Simulation summary

| crystal | case | method | remark | result |
|---|---|---|---|---|
| CH$_{2}$CC/Al$_{3}$Ti(110) (Al-terminated) | - | RPBE//rev-vdW-DF2 | the same calculation in rev-vdW-DF2 missed its lab check | formation energy (against CH4(g) and H2(g)) 4.87 eV |
| Rh(cyclo[CH$_{2}$CHCHCHCHCH]) on the Rh(111) surface | - | RPBE//rev-vdW-DF2 | the same calculation in rev-vdW-DF2 missed its lab check | formation energy (against Rh(s), CH4(g) and H2(g)) 7.75 eV |
| atomic hydrogen adsorbed on ruthenium (10$\bar{1}$5) with oxygen preadsorbed at 8.9 atoms/nm² | 1.35 nm² cell | r2SCAN+rVV10//rev-vdW-DF2 | the same calculation in rev-vdW-DF2 missed its lab check on clean surfaces; the search may have missed a lower arrangement of the layer | formation energy (against H2(g)) -0.26 eV; change in adsorption energy from the clean surface (positive if weaker) 0.49 eV |
| PH$_{2}$ on Ir(111) | - | rev-vdW-DF2 | this method missed its lab check | formation energy (against PH3(g) and H2(g)) -2.17 eV |
| Al(N(CH3)2)3I adsorbed on Al-terminated Al3Ta(110) | - | RPBE//rev-vdW-DF2 | the same calculation in rev-vdW-DF2 missed its lab check | formation energy (against Al(s), CH4(g), NH3(g), HI(g) and H2(g)) 4.66 eV |
| CH$_{3}$C(CH$_{3}$)NC/NiSi(111) with mixed Ni/Si termination | - | optB88-vdW//rev-vdW-DF2 | the same calculation in rev-vdW-DF2 missed its lab check | formation energy (against CH4(g), NH3(g) and H2(g)) 3.58 eV |
| Br-precovered Mo(110) (5.3 Br per nm²) with adsorbed HCO | 1.12 nm² cell | r2SCAN+rVV10//rev-vdW-DF2 | the same calculation in rev-vdW-DF2 missed its lab check on clean surfaces; the layer rearranges into a higher form than its reference, and a lower one may exist | formation energy (against CH4(g), H2O(g) and H2(g)) 0.63 eV; change in adsorption energy from the clean surface (positive if weaker) 0.38 eV |
| SiH3 adsorbed on Si-terminated ZrSi2(021) (axes c < a < b) | - | r2SCAN+rVV10//rev-vdW-DF2 | the same calculation in rev-vdW-DF2 missed its lab check | formation energy (against SiH4(g) and H2(g)) -1.24 eV |
| interstitial H near the interface of nitrided SiO2 on the polar faces of 4H-SiC | 3.5 Å into the amorphous SiO2 from interface 1, the Si face, (0001), of 4H-SiC against nitrided SiO2, bonded to 1 C at charge +1, bonded to 1 Si at charge -1, Fermi level at the VBM of 4H-SiC, against H2 molecules | HISS | one site in one model; its depth differs with its charge; not checked against measurements | formation energy (charge +1) -2.60 eV; formation energy (charge -1) 4.06 eV |
| Ti(C$_{6}$H$_{6}$)/TiN(100) with mixed N/Ti termination | - | rev-vdW-DF2 | this method missed its lab check | formation energy (against Ti(s), CH4(g) and H2(g)) 6.15 eV |
| Ta((CH3)3CNH)(NH) adsorbed on N-terminated ε-TaN(10-11) | - | rev-vdW-DF2 | this method missed its lab check | formation energy (against Ta(s), CH4(g), NH3(g) and H2(g)) -0.04 eV |
| O-site F in amorphous Ga-Zn mixed oxide ([Ga]:[Zn] = 1:1) | at an O site originally bonded to Ga at 1.83 Å, Ga at 1.88 Å, Zn at 1.99 Å, Fermi level at the conduction band minimum, against ½F2 and ½O2 | r2SCAN | a learned potential made the glass; not checked against measurements; one site in one model; includes a lasting rearrangement of the glass | formation energy (charge -1) 0.22 eV |
| interstitial F in amorphous In-Ga-Zn oxide (In:Ga:Zn = 3:1:1) | at a site where it rests at charge -1 as a fluoride ion, with F bonded to In at 2.16 Å, In at 2.25 Å, In at 2.49 Å, Fermi level at the conduction band minimum, against ½F2 | HSE06 (relaxed in HSE06) | a learned potential made the glass; not checked against measurements; one site in one model | formation energy (charge -1) -3.09 eV |
| single F-for-O substitution in an amorphous oxide with cation composition In:Ga:Zn = 2:2:1 | at an O site originally bonded to Ga at 1.83 Å, Zn at 1.99 Å, In at 2.18 Å, Fermi level at the conduction band minimum, against ½F2 and ½O2 | DD-PBE0 | a learned potential made the glass; not checked against measurements; one site in one model | formation energy (charge +1) -0.93 eV; formation energy (charge -1) 0.23 eV |
| O at an interstitial site in amorphous In-Ga oxide (In:Ga = 1:5 at. ratio) | at a site where it rests at charge 0 as a peroxide ion, with O bonded to Ga at 1.96 Å, Ga at 1.98 Å, and O bonded to In at 2.06 Å, In at 2.26 Å, Fermi level at the conduction band minimum, against ½O2 | DD-PBE0 | a learned potential made the glass; not checked against measurements, and a related check on crystals missed; a single hole may be bound too weakly; one site in one model | formation energy (charge -1) -0.39 eV |
| interstitial fluorine in amorphous InGaZnO$_{4}$ quenched at 3 K/ps | at a site where it rests at charge -1 as a fluoride ion, with F bonded to In at 2.15 Å, In at 2.24 Å, In at 2.29 Å, Fermi level at the conduction band minimum, against ½F2 | HSE06 | a learned potential made the glass; not checked against measurements; one site in one model | formation energy (charge -1) -3.08 eV |
| single F-for-O substitution in an amorphous oxide with cation composition In:Ga:Zn = 2:1:3 | at an O site originally bonded to In at 2.05 Å, Zn at 2.16 Å, In at 2.28 Å, In at 2.29 Å, Fermi level at the conduction band minimum, against ½F2 and ½O2 | HSE06 (relaxed in HSE06) | a learned potential made the glass; not checked against measurements; one site in one model | formation energy (charge +1) -1.36 eV |
| O-site F in amorphous In-Ga mixed oxide ([In]:[Ga] = 3:1) | at an O site originally bonded to In at 2.14 Å, In at 2.19 Å, In at 2.28 Å, Fermi level at the conduction band minimum, against ½F2 and ½O2 | DD-PBE0 | a learned potential made the glass; not checked against measurements; one site in one model | formation energy (charge +1) -1.30 eV; formation energy (charge -1) 1.48 eV |
| CH3CO adsorbed on Al-terminated RuAl(100) | - | rev-vdW-DF2 | this method missed its lab check | formation energy (against CH4(g), H2O(g) and H2(g)) 1.45 eV |
| F at an interstitial site in amorphous In-Zn oxide (In:Zn = 1:1 at. ratio) | at a site where it rests at charge -1 as a fluoride ion, with F bonded to Zn at 2.10 Å, Zn at 2.11 Å, In at 2.29 Å, Fermi level at the conduction band minimum, against ½F2 | HSE06 (relaxed in HSE06) | a learned potential made the glass; not checked against measurements; one site in one model | formation energy (charge -1) -2.42 eV |
| CH adsorbed on the silicon-terminated (021) face of the C49 polymorph of TiSi$_{2}$ (a axis shortest, b axis longest) | - | optB88-vdW//rev-vdW-DF2 | the same calculation in rev-vdW-DF2 missed its lab check | formation energy (against CH4(g) and H2(g)) 0.67 eV |
| SiH3SiHSiH3 adsorbed on Si-terminated tetragonal MoSi2(112) | - | optB88-vdW//rev-vdW-DF2 | the same calculation in rev-vdW-DF2 missed its lab check | formation energy (against SiH4(g) and H2(g)) -1.12 eV |
| AlH(N(CH3)2) adsorbed on Al-terminated γ-TiAl(110) | - | rev-vdW-DF2 | this method missed its lab check | formation energy (against Al(s), CH4(g), NH3(g) and H2(g)) 0.21 eV |
| interstitial F in amorphous In-Ga-Zn-O with an In:Ga:Zn atomic ratio of 2:1:2 | at a site where it rests at charge -1 as a fluoride ion, with F bonded to Ga at 1.95 Å, Zn at 1.95 Å, Zn at 2.25 Å, Fermi level at the conduction band minimum, against ½F2 | HSE06 | a learned potential made the glass; not checked against measurements; one site in one model; includes a lasting rearrangement of the glass | formation energy (charge -1) -2.53 eV |